Calculated properties

FePt(001)/BeS(110) | r2SCAN+rVV10 | shortest distance across the interface 2.26 Å | interface dipole -0.0354 eV
LiI(111)/B(10$\bar{1}$1) | r2SCAN+rVV10 | shortest distance across the interface 2.25 Å | interface dipole -1.22 eV
Im-3m Ta(110) on R-3m AgScO2(11-20), fit 4 | r2SCAN+rVV10 | shortest distance across the interface 2.00 Å | interface dipole 2.01 eV
P63/mmc Zr(10-11) on P42/mnm GeO2(110), fit 3 | r2SCAN+rVV10 | shortest distance across the interface 2.07 Å | interface dipole -1.34 eV
Ti$_{2}$O(10$\bar{1}$0)/Ca$_{2}$Si(100) | r2SCAN+rVV10 | shortest distance across the interface 2.59 Å | interface dipole 2.07 eV
WC(10$\bar{1}$1)/Ga$_{2}$Se$_{3}$(010) | r2SCAN+rVV10 | shortest distance across the interface 2.27 Å | interface dipole -0.303 eV
YNi$_{2}$(111)/RuTe$_{2}$(111) | r2SCAN+rVV10 | shortest distance across the interface 2.44 Å | interface dipole -1.66 eV
body-centered cubic W(110)/LaVO$_{4}$(011) | r2SCAN+rVV10 | shortest distance across the interface 2.06 Å | interface dipole 1.17 eV